{"compound": "ferroelectric Pca2_1 Hf0.5Zr0.5O2(001) film sandwiched between Cr(110) electrodes under short-circuit conditions", "system": "8 cation planes thick, ordered alloy, bcc Cr strained to fit the film, abrupt single-domain model, polarization counted from cubic fluorite, polarized from bottom to top, with one O moved from the film's outermost layer into the electrode at the bottom interface, one per 79 Å², neutral cell, planes counted from the interface that the polarization points away from", "method": "r2SCAN+rVV10", "remark": "not checked against measurements; the electrode is strained by up to 5.4%", "layer-projected DOS at the Fermi energy, cation layer 7 [per eV per cation]": 0.0074, "layer-projected DOS at the Fermi energy, cation layer 8 [per eV per cation]": 0.17}
{"compound": "tetragonal KNbO3(001) thin film (space group P4mm) with iridium (001) top and bottom electrodes shorted together", "system": "16-cation-plane film, NbO2-terminated at the bottom and KO-terminated at the top, Ir (fcc) strained to the film in-plane lattice, sharp interfaces, single domain, polarization up toward the top electrode, plane numbering starting at the interface the polarization points away from", "method": "r2SCAN+rVV10", "remark": "not checked against measurements", "layer-projected DOS at the Fermi energy, cation layer 7 [per eV per cation]": 5e-05, "layer-projected DOS at the Fermi energy, cation layer 8 [per eV per cation]": 6.6e-07, "layer-projected DOS at the Fermi energy, cation layer 9 [per eV per cation]": 4.9e-05, "layer-projected DOS at the Fermi energy, cation layer 10 [per eV per cation]": 1.6e-06, "layer-projected DOS at the Fermi energy, cation layer 11 [per eV per cation]": 0.00042, "layer-projected DOS at the Fermi energy, cation layer 12 [per eV per cation]": 1.4e-05}
{"compound": "ferroelectric Pca2_1 Hf0.5Zr0.5O2(001) film sandwiched between W(110) electrodes under short-circuit conditions", "system": "film of 8 cation layers, cation-ordered alloy, lattice-matched bcc W, sharp interfaces and a single domain, cubic fluorite as the P = 0 reference, upward polarization, one extra H atom between bottom-counted cation planes 4 and 5, areal density (1/79) Å⁻², no net charge in the cell, plane numbering starting at the interface P points away from", "method": "r2SCAN+rVV10", "remark": "not checked against measurements", "layer-projected DOS at the Fermi energy, cation layer 7 [per eV per cation]": 0.0081, "layer-projected DOS at the Fermi energy, cation layer 8 [per eV per cation]": 0.22}